Simulation summary

C16H4Cl4N4 (P-1), +0.5% biaxial strain in the (010) plane by r²SCAN+D3(BJ) (remark: doubtful) => electron effective mass 4.80 mₑ
pyrochlore-type La2Zr2O7 by HSE06 => electron effective mass 0.86 mₑ
NaAg2YCl6 (R3) by r²SCAN => electron effective mass 0.45 mₑ
Fr2PtH4 (I4/mmm) by r²SCAN+rVV10 => electron effective mass 0.47 mₑ
PbCoF4 (C2/m) by HSE06 => electron effective mass 1.23 mₑ
CdZnGeSe4 (I-4), -4.5% biaxial strain in the (001) plane, other dimensions held by r²SCAN => electron effective mass 0.17 mₑ
Ca2BiI (P3m1) by SCAN (remark: doubtful) => electron effective mass 0.21 mₑ
C10H8N2S2 (P21/c), at 4.5 GPa by r²SCAN+rVV10 (remark: doubtful) => electron effective mass 1.01 mₑ
Na3AuTe2 (I4132) by r²SCAN => electron effective mass 0.27 mₑ
SiBi4Te7 (P-3m1) by r²SCAN+rVV10 => electron effective mass 0.15 mₑ
Li3VO4 (P2/c), -2% uniaxial strain along [010] by PBEsol => electron effective mass 3.21 mₑ
Sc2LiAgSe4 (Ima2) by r²SCAN => electron effective mass 0.68 mₑ
Ga2Se2Te (I41md), +1% biaxial strain in the (100) plane by PBEsol (remark: doubtful) => electron effective mass 0.36 mₑ
C7H5NO5 (P-1), -1.5% biaxial strain in the (001) plane by N12 (remark: doubtful) => electron effective mass 3.96 mₑ
RbHg2GaTe4 (I222), on the lattice of RbHg2InTe4 by rSCAN => electron effective mass 0.23 mₑ
FeSi2 (Cmce), -1.5% biaxial strain in the (100) plane by TASK => electron effective mass 6.27 mₑ